Calculated properties

Ni2EuAs2 in P4/nmm, (102) slab | DFT-r2SCAN | vacuum work function 3.92 eV
Cu2VO4 in I41/amd, (001) surface | DFT-r2SCAN | vacuum work function 5.78 eV
hafnium diantimonide in P4/nmm, (100) slab | r²SCAN+rVV10 | vacuum work function 4.90 eV
Sc3Ni in Pnma, (101) surface, no spin | DFT-r2SCAN | vacuum work function 3.07 eV